diffusion of F on interstitial sites along the (110) twin boundary in NiSi of MnP type / RPBE (remark: not checked against measurements; some host atoms leave their sites in the lowest form) / ΔE_seg (reference: same defect in bulk NiSi, negative = segregation favored): -0.85 eV